{"compound": "elpasolite CrNaRb2F6", "method": "r²SCAN+U", "shear modulus [GPa]": 29, "Young's modulus [GPa]": 73}
{"compound": "Ca3B2N4", "space_group": "R-3m, #166", "method": "DFT-r2SCAN", "density [g/cm³]": 2.52, "energy above competing phases [meV/atom]": 9, "cohesive energy [eV/atom]": 5.55, "lab value": "Ca3B2N4 (β, cubic, Im-3m): density 2.511 g/cm³ (calculated from X-ray cell)"}
{"compound": "CsRbSn2P2", "space_group": "P3m1", "method": "DFT-r2SCAN", "density [g/cm³]": 4.39, "energy above competing phases [meV/atom]": 18, "cohesive energy [eV/atom]": 2.88}
{"compound": "ZrNiP2", "space_group": "P4/nmm", "method": "DFT-r2SCAN", "formation energy [eV per atom]": -1.02}
{"compound": "Hf3Ge(101) surface", "space_group": "P4_2/n, #86", "method": "DFT-r2SCAN", "surface energy [J/m²]": 2.02}
{"compound": "Ta3IrAl2", "space_group": "P6/mmm", "system": "(22-41) surface", "method": "DFT-r2SCAN", "work function [eV]": 4.19}
{"compound": "Sn2TeI2", "space_group": "R-3m, #166", "method": "r²SCAN+rVV10", "barrier to sliding [meV/Å²]": 1.24, "barrier to sliding, at the harder gap if there are two [meV/Å²]": 1.24}
{"compound": "TaAsO5", "space_group": "C2, #5", "method": "DFT-r2SCAN", "net magnetic moment [μB per atom]": 0.00}